Cu2ZnSiTe2Se2(20-1) slab (space group C2, #5); r²SCAN; surface energy σ: 0.50 J/m2
Zn2Sn2AsP3(101) slab (space group C2, #5); r²SCAN; surface energy σ: 0.83 J/m2
Zr3O (zirconium oxide) (space group R-3c, #167), (11-26) surface plane; PBEsol; surface energy σ: 2.05 J/m2
MnIrBr6 (manganese iridium bromide) (space group C2/m, #12), (100) surface plane; r²SCAN; surface energy σ: 0.04 J/m2